Computed values

Zr₂IrNiGe₄ (space group #6) by DFT (LDA) → electronic DOS in a window of about ±0.4 eV centered on the Fermi energy 0.415 states/eV per atom
Ti4Al3 (space group Cmmm) by r²SCAN+rVV10 → electronic DOS in a window of about ±0.4 eV centered on the Fermi energy 0.624 states/eV per atom
ordered SnS₁.₅Te₀.₅ (space group #156), neutral native Sn interstitial (Snᵢ), 24-atom supercell by r²SCAN-L → electronic DOS in a window of about ±0.4 eV centered on the Fermi energy 0.327 states/eV per atom
Ti₃Nb₁₃ (space group #38), substitutional Mo impurity at the Ti site (Mo(Ti)) (next to 12 Nb and 2 Ti), 1 of 6 replaced by hybrid DFT (HSE06) → electronic DOS in a window of about ±0.4 eV centered on the Fermi energy 1.149 states/eV per atom
ordered Ta₀.₀₆₂₅Nb₀.₉₃₇₅ (space group #65) by DFT (r2SCAN) → electronic DOS in a window of about ±0.4 eV centered on the Fermi energy 1.381 states/eV per atom
Sc2ZrPd3 (space group P4/mmm), neutral Zr vacancy, 24-atom cell by hybrid DFT (HSE06) → electronic DOS in a window of about ±0.4 eV centered on the Fermi energy 0.598 states/eV per atom
Sc₃AgAl₃Ge₂ (space group #157), neutral Al antisite on the Sc site (Al(Sc)), 27-atom supercell by DFT (LDA) → electronic DOS in a window of about ±0.4 eV centered on the Fermi energy 0.497 states/eV per atom
D019 WCo₃ (space group #194) by hybrid DFT (HSE06) → electronic DOS in a window of about ±0.4 eV centered on the Fermi energy 0.354 states/eV per atom, spin polarisation in the vicinity of the Fermi level 12.43 %, largest local spin magnetic moment μ_spin 1.190 μ_B